Computed values

HSE06 hybrid DFT run on HgZnSSe (Cm) finished: cell volume per atom = 24 Å^3/atom
HISS run on Ti3Pd2PtIn3 (P-62m) finished: magnetic moment per atom = 0.4 μB per atom